DFT results

* ordered Mg0.5Cd0.5PbAs2 (space group #82), with the lattice vectors of MgCdPb2P4: HSEsol+SOC (remark: doubtful: the gap is so narrow that the bands may be crossed or inverted) calculated smallest direct gap 0.131 eV
* Cu4Si (space group I-42m): PET-OMat-S (machine-learned potential) elastic modulus C11 105.4 GPa, elastic modulus C12 117.0 GPa, elastic modulus C13 104.0 GPa, elastic modulus C33 152.5 GPa, elastic modulus C44 24.88 GPa